DFT results

Within DFT (r2SCAN), the (001) surface of ScMo3 (space group P4/nmm) is found to have a surface energy per unit area of 0.84 J/m^2.

Within G0W0 from r²SCAN, cubic Ca1 Na1 P1 (space group F-43m) is found to have a minimum direct gap from r²SCAN-based G₀W₀ of 3.24 eV and an Eg,dir − Eg (G0W0 on r2SCAN) of 0.14 eV.

Within r²SCAN+U, monoclinic As9 B1 Fe1 Ga7 O36 (space group C2) is found to have a volume of 13.4 Å³ per atom.

Within DFT (r2SCAN), tetragonal Au1 Ta3 (space group P4mm) is found to have a crystallographic density Dx of 17.28 g/cc, an E_hull (compound itself excluded from the hull) of 38 meV per atom, a cohesive energy Ec of 6.90 eV per atom and a Fermi-level density of states of 0.85 per eV per atom.

Within DFT (r2SCAN), tetragonal La1 Mg8 (space group I4/mmm) is found to have a volume of 24.7 Å³ per atom.

tetragonal Co1 Ga5 U1 (space group P4/mmm) was studied in DFT (r2SCAN), where its ΔHf equals -0.38 eV per atom.

The (041) surface of La2Cu2Pb (space group Cmmm) was studied in DFT (r2SCAN), where its surface energy per unit area equals 0.79 J/m^2.

BiRu2O6 (space group P-31m) was studied in r²SCAN+rVV10, where its highest magnetic moment on any atom equals 1.28 μB, its magnetic polarization J equals 0.00 T and its energy of the lowest non-ferromagnetic order relative to the ferromagnetic state equals -40 meV per magnetic atom.